{"compound": "bare α-quartz SiO2(0001), closed by siloxane bridges", "system": "etch step (*O)2SiF2 + H2O(g) → (*O)SiF2(OH) + *OH (H2O breaking the Si-O back bond; once the site has reacted with 2 HF), 1.44 nm² supercell", "method": "ωB97M-V//r2SCAN+rVV10", "remark": "not checked against measurements", "pre-reaction adsorption energy, negative for a bound state [eV]": -0.33, "ΔE from the separated reactants to the product [eV]": -0.22, "E_rxn at the lowest-energy site found, separated reactants → product [eV]": -0.36}
{"compound": "Mo/Ti(0001) (single adatom, 3% biaxial tensile strain)", "method": "transition-state theory on RPBE with PBEsol's prefactor", "remark": "not checked against measurements; functionals disagree on its spin; the prefactor is assumed, and may be tenfold off", "kex per path, adatom ↔ surface atom (T = 25 °C) [s⁻¹]": 11000, "kex per path, adatom ↔ surface atom (T = 100 °C) [s⁻¹]": 490000, "kex per path, adatom ↔ surface atom (T = 250 °C) [s⁻¹]": 3.7e+07, "kex per path, adatom ↔ surface atom (T = 400 °C) [s⁻¹]": 4.1e+08}
{"compound": "amorphous InZnO_x (In/Zn = 1/5)", "system": "Zn atom (bonded to 4 O at 1.93 to 2.01 Å), pristine, quenched model 5", "method": "r2SCAN meta-GGA", "remark": "such values missed their lab check; a learned potential made the glass", "QCC C_Q for Zn-67 [MHz]": -14.3, "ηQ": 0.12}
{"compound": "a-In–Ga–Zn–O with cation ratio In:Ga:Zn = 3:1:1", "system": "O atom (bonded to 3 In at 2.03 to 2.13 Å), pristine, quenched model 7", "method": "HSE06 on r2SCAN geometries", "remark": "such values missed their lab check; a learned potential made the glass", "¹⁷O quadrupole coupling constant (C_Q) [MHz]": 4.96}